Computed values

According to LAK with a full core hole on r2SCAN geometries, the O atom (of those within 4 Å) whose 1s level changes most at an O vacancy (charge +2) in amorphous In-Ga-Zn-O (In:Ga:Zn = 10:1:1) (remark: such values missed their lab check; a learned potential made the glass; some sites aren't minima in HSE06; some sites include a lasting rearrangement of the glass) has an average O K-edge XAS onset for the 8 atoms with 3 In and 1 Zn nearest neighbors (σ_abs = 0.25 Mb, 1 eV broadening, calibrated against the measured peak of ZnO) of 531.14 eV, an arithmetic mean of the oxygen K-edge onsets of the 10 sites whose bonding environment is 4 In (defined at 0.25 Mb, 1 eV spectral broadening, energy axis calibrated with the measured ZnO peak) of 531.28 eV, a centre of gravity of the oxygen K-edge absorption spectrum over 528–548 eV, with 1 eV broadening and calibration to the measured peak of ZnO, averaged across 33 sites of 538.20 eV, a center of gravity of the O K-edge absorption spectrum between 528 and 548 eV (broadened by 1 eV, calibrated against the measured peak of ZnO, lowest of 33 sites) of 537.64 eV, a center of gravity of the O K-edge absorption spectrum between 528 and 548 eV (broadened by 1 eV, calibrated against the measured peak of ZnO, highest of 33 sites) of 538.71 eV and a site-to-site scatter of the normalized first moment of the O K-edge absorption spectrum (1σ, 33 sites) of 0.25 eV.
According to r2SCAN with half a core hole, an O atom (neighbours Ga at 1.85 Å (which has 5 O), In at 2.05 Å (5 O), In at 2.12 Å (5 O); 2.39 Å from the defect) at an O vacancy (charge +2; the missing O was bonded to 3 In and 1 Ga; nearest metals In at 2.2 Å, Ga at 2.2 Å, In at 2.3 Å, In at 2.5 Å and In at 3.3 Å) in non-crystalline In-Ga oxide of metal composition In:Ga = 3:1 (broadening of 1 eV, energy axis shifted so the ZnO peak matches experiment) (remark: such values missed their lab check; a learned potential made the glass; the structure isn't a minimum in HSE06) has an O K-edge absorption onset at a cross section of 0.25 Mb of 531.53 eV, an O K-edge XAS centroid (528–548 eV) of 539.25 eV, a 1st peak energy in O K-XANES (of 4 peaks) of 533.8 eV, an E_peak (O K-edge XAS, 2nd of 4 peaks) of 536.9 eV, a position of the 3rd of 4 oxygen K-edge X-ray absorption peaks of 538.4 eV and an O K-edge XANES peak energy (peak 4 of 4) of 544.5 eV.
According to r2SCAN with a full core hole, an O atom (of a hydroxyl; neighbours Zn at 2.02 Å (which has 4 O), Zn at 2.06 Å (4 O), In at 2.20 Å (5 O); H at 0.990 Å; 0.99 Å from the defect) at interstitial H (charge +1; as a hydroxyl; nearest metals Zn at 2.4 Å, Zn at 2.4 Å, Zn at 2.6 Å, Zn at 2.6 Å and In at 2.6 Å) in non-crystalline In-Zn oxide of metal composition In:Zn = 1:3 (broadening of 1 eV, energy axis shifted so the ZnO peak matches experiment) (remark: such values missed their lab check; a learned potential made the glass) has an O K-edge absorption onset at a cross section of 0.25 Mb of 533.53 eV, an O K-edge XAS centroid (528–548 eV) of 539.44 eV and an O K-edge absorption peak energy (single peak) of 538.5 eV.
According to r2SCAN with a full core hole, an O atom (neighbours In at 2.09 Å (which has 6 O), In at 2.10 Å (6 O), In at 2.23 Å (6 O)) in amorphous In-Ga-Zn-O (In:Ga:Zn = 5:1:6) (defect-free, melt-quenched sample 6, broadened by 1 eV, energy scale aligned to the experimental peak of ZnO) (remark: such values missed their lab check; a learned potential made the glass) has an O K-edge absorption onset at a cross section of 0.25 Mb of 531.07 eV, an O K-edge XAS centroid (528–548 eV) of 538.19 eV, a 1st peak energy in O K-XANES (of 4 peaks) of 532.8 eV, an E_peak (O K-edge XAS, 2nd of 4 peaks) of 536.3 eV, a position of the 3rd of 4 oxygen K-edge X-ray absorption peaks of 538.6 eV and an O K-edge XANES peak energy (peak 4 of 4) of 545.3 eV.
At the r2SCAN with half a core hole level, an O atom (neighbours In at 2.12 Å (which has 5 O), In at 2.13 Å (5 O), In at 2.18 Å (5 O)) in non-crystalline In-Zn oxide of metal composition In:Zn = 2:1 (defect-free, melt-quenched sample 5, broadened by 1 eV, energy scale aligned to the experimental peak of ZnO) (remark: such values missed their lab check; a learned potential made the glass) shows an O K-edge absorption onset at a cross section of 0.25 Mb of 531.36 eV, an O K-edge XAS centroid (528–548 eV) of 538.07 eV, a 1st peak energy in O K-XANES (of 2 peaks) of 533.2 eV and an E_peak (O K-edge XAS, 2nd of 2 peaks) of 536.2 eV.
At the r2SCAN with a full core hole level, an O atom (neighbours In at 2.07 Å (which has 5 O), In at 2.18 Å (6 O), In at 2.23 Å (5 O), In at 2.47 Å (6 O)) in amorphous In-Ga-Zn-O (In:Ga:Zn = 5:1:3) (defect-free, melt-quenched sample 6, broadened by 1 eV, energy scale aligned to the experimental peak of ZnO) (remark: such values missed their lab check; a learned potential made the glass) shows an O K-edge absorption onset at a cross section of 0.25 Mb of 531.00 eV, an O K-edge XAS centroid (528–548 eV) of 538.27 eV, a 1st peak energy in O K-XANES (of 4 peaks) of 532.5 eV, an E_peak (O K-edge XAS, 2nd of 4 peaks) of 536.7 eV, a position of the 3rd of 4 oxygen K-edge X-ray absorption peaks of 539.6 eV and an O K-edge XANES peak energy (peak 4 of 4) of 546.9 eV.
According to r2SCAN with a full core hole, an O atom (neighbours In at 2.18 Å (which has 5 O), In at 2.22 Å (5 O), In at 2.26 Å (6 O), In at 2.27 Å (5 O)) in amorphous InGaZnO4 (cooled at 270 K/ps) (defect-free, quenched sample 8, 1 eV broadening, energy scale calibrated to ZnO's measured peak) (remark: such values missed their lab check; a learned potential made the glass) has an O K-edge absorption onset at a cross section of 0.25 Mb of 531.36 eV, an O K-edge XAS centroid (528–548 eV) of 538.07 eV, a 1st peak energy in O K-XANES (of 2 peaks) of 533.2 eV and an E_peak (O K-edge XAS, 2nd of 2 peaks) of 537.3 eV.
At the r2SCAN with half a core hole level, an O atom (neighbours Ga at 1.83 Å (which has 4 O), Ga at 1.89 Å (4 O), Ga at 1.92 Å (4 O); 2.22 Å from the defect) at an O vacancy (charge +2; the missing O was bonded to 3 Ga; nearest metals Ga at 2.0 Å, Ga at 2.1 Å, Ga at 2.2 Å, Ga at 2.9 Å and Ga at 3.5 Å) in amorphous In-Ga-Zn-O (In:Ga:Zn = 1:4:1) (broadening of 1 eV, energy axis shifted so the ZnO peak matches experiment) (remark: such values missed their lab check; a learned potential made the glass; includes a lasting rearrangement of the glass) shows an O K-edge absorption onset at a cross section of 0.25 Mb of 532.79 eV, an O K-edge XAS centroid (528–548 eV) of 539.45 eV, a 1st peak energy in O K-XANES (of 3 peaks) of 534.8 eV, an E_peak (O K-edge XAS, 2nd of 3 peaks) of 540.6 eV and a position of the 3rd of 3 oxygen K-edge X-ray absorption peaks of 543.6 eV.
At the r2SCAN with half a core hole level, an O atom (neighbours In at 2.06 Å (which has 5 O), In at 2.06 Å (5 O), In at 2.11 Å (6 O); 2.77 Å from the defect) at an O vacancy (charge 0; the missing O was bonded to 3 In and 1 Ga; nearest metals Ga at 1.5 Å, In at 2.0 Å, In at 2.4 Å, In at 2.5 Å and Ga at 3.5 Å) in non-crystalline In-Ga oxide of metal composition In:Ga = 1:1 (broadening of 1 eV, energy axis shifted so the ZnO peak matches experiment) (remark: such values missed their lab check; a learned potential made the glass) shows an O K-edge absorption onset at a cross section of 0.25 Mb of 531.25 eV, an O K-edge XAS centroid (528–548 eV) of 538.35 eV, a 1st peak energy in O K-XANES (of 3 peaks) of 532.9 eV, an E_peak (O K-edge XAS, 2nd of 3 peaks) of 541.0 eV and a position of the 3rd of 3 oxygen K-edge X-ray absorption peaks of 546.1 eV.
At the r2SCAN with half a core hole level, an O atom (neighbours Zn at 1.87 Å (which has 4 O), Zn at 2.01 Å (4 O), Zn at 2.01 Å (4 O), Zn at 2.08 Å (4 O)) in non-crystalline Ga-Zn oxide of metal composition Ga:Zn = 1:1 (quenched sample #8, defects: none, rearranged to lower energy, broadening: 1 eV, energy calibration: measured ZnO peak) (remark: such values missed their lab check; a learned potential made the glass) shows an O K-edge absorption onset at a cross section of 0.25 Mb of 531.90 eV, an O K-edge XAS centroid (528–548 eV) of 539.07 eV, a 1st peak energy in O K-XANES (of 3 peaks) of 534.9 eV, an E_peak (O K-edge XAS, 2nd of 3 peaks) of 538.0 eV and a position of the 3rd of 3 oxygen K-edge X-ray absorption peaks of 544.3 eV.
According to LAK with a full core hole on r2SCAN geometries, a random O atom in amorphous In-Zn oxide (In:Zn = 1:1) (defect-free) (remark: such values missed their lab check; a learned potential made the glass) has an average O K-edge XAS onset for the 13 atoms with 3 In and 1 Zn nearest neighbors (σ_abs = 0.25 Mb, 1 eV broadening, calibrated against the measured peak of ZnO) of 531.52 eV, an arithmetic mean of the oxygen K-edge onsets of the 6 sites whose bonding environment is 4 In (defined at 0.25 Mb, 1 eV spectral broadening, energy axis calibrated with the measured ZnO peak) of 531.31 eV, an average O K-edge XAS onset for the 8 atoms with 1 In and 3 Zn nearest neighbors (σ_abs = 0.25 Mb, 1 eV broadening, calibrated against the measured peak of ZnO) of 531.96 eV, a centre of gravity of the oxygen K-edge absorption spectrum over 528–548 eV, with 1 eV broadening and calibration to the measured peak of ZnO, averaged across 56 sites of 538.27 eV, a center of gravity of the O K-edge absorption spectrum between 528 and 548 eV (broadened by 1 eV, calibrated against the measured peak of ZnO, lowest of 56 sites) of 537.48 eV and a center of gravity of the O K-edge absorption spectrum between 528 and 548 eV (broadened by 1 eV, calibrated against the measured peak of ZnO, highest of 56 sites) of 538.66 eV.
According to LAK with a full core hole on r2SCAN geometries, the mean spectrum of 8 random O atoms in non-crystalline In-Ga oxide of metal composition In:Ga = 2:1 (defect-free, melt-quenched sample 4, broadened by 1 eV, energy scale aligned to the experimental peak of ZnO) (remark: such values missed their lab check; a learned potential made the glass) has an O K-edge absorption onset at a cross section of 0.25 Mb of 531.78 eV, an O K-edge XAS centroid (528–548 eV) of 538.35 eV, a 1st peak energy in O K-XANES (of 2 peaks) of 533.7 eV and an E_peak (O K-edge XAS, 2nd of 2 peaks) of 537.8 eV.